{"compound": "SnSSe", "system": "2D sheet", "method": "HSE06", "remark": "doubtful", "CBM depth below vacuum [eV]": 5.27}
{"compound": "Ge2BiSb3Te8", "system": "sheet, +1.5% biaxial strain in its plane", "method": "PBE0@PBE", "remark": "doubtful", "CBM depth below vacuum [eV]": 4.04}
{"compound": "SnO2", "system": "sheet", "method": "PBEsol", "CBM depth below vacuum [eV]": 5.57}
{"compound": "SbNbC2", "system": "sheet, +1.2% uniaxial strain in its plane, at right angles to a shortest lattice vector", "method": "PBEsol", "remark": "doubtful", "CBM depth below vacuum [eV]": 5.10}
{"compound": "HSnPSe3", "system": "2D sheet", "method": "HSEsol", "CBM depth below vacuum [eV]": 3.76}
{"compound": "W2MoSe6", "system": "2D sheet, lattice fixed to that of W2MoS6", "method": "LDA", "CBM depth below vacuum [eV]": 3.91}
{"compound": "FeOCl", "system": "2D sheet", "method": "PBE+U", "remark": "not the ground state; doubtful", "CBM depth below vacuum [eV]": 5.69}
{"compound": "BiSb3Te6", "system": "2D sheet, both in-plane lattice constants changed by +3%", "method": "PBEsol", "CBM depth below vacuum [eV]": 4.80}